First-principles data

crystal, symmetry, case, theory, remark, result
AsPO4, "Pnma, no. 62", -, HSE, -, calculated Eg^dir 6.53 eV
FeGa, "P4/mmm, no. 123", -, r2SCAN+rVV10, -, density ρ 8.19 g/cc; ΔE vs. competing phases 13 meV per atom; cohesive energy (E_coh) 4.09 eV atom⁻¹; density of states at the Fermi energy 0.20 per eV per atom
Ca3HfSi2O9, P21/c, -, r²SCAN, -, density ρ 4.26 g/cc; ΔE vs. competing phases -9 meV per atom; cohesive energy (E_coh) 6.58 eV atom⁻¹
NaBa3O, Amm2, (011) surface, r²SCAN, -, "Ead (intact NH3, r2SCAN) -0.55 eV"
lanthanum borogermanate stillwellite, "P31, no. 144", -, r2SCAN+rVV10, -, density ρ 5.19 g/cc; ΔE vs. competing phases 5 meV per atom; cohesive energy (E_coh) 6.43 eV atom⁻¹
TiCuGa2, P4/mmm, -, r²SCAN, -, mean atomic volume 14.3 Å^3/atom
Cd2ZnTe2S, Cmc21, -, r2SCAN+rVV10, -, mean atomic volume 28.7 Å^3/atom
Li5AlSi2O8, "P21, no. 4", -, HSE, -, calculated Eg^dir 6.57 eV
(0 0 1)-oriented BaNi2Ge surface, "Pmmn, no. 59", -, "RPA, on RPBE's structures", -, RPA adsorption energy of CO -1.20 eV
(1 1 2)-oriented CuGeAsS surface, "I212121, no. 24", -, r²SCAN, may be polar, γ_surf 0.54 J/m²
cesium zirconium chloride, "Fm-3m, no. 225", neutral Cl-site vacancy (VCl), r2SCAN+rVV10, -, change in total supercell magnetisation on introducing a vacancy 0.97 Bohr magnetons
Mn5B6, "Cmmm, no. 65", -, r²SCAN, -, formation energy -0.42 eV atom⁻¹